Calculated properties

Crystal; Symmetry; Method; Formation energy from the elements [eV atom⁻¹]
NbPt2Pd6; C2/m; r²SCAN; -0.34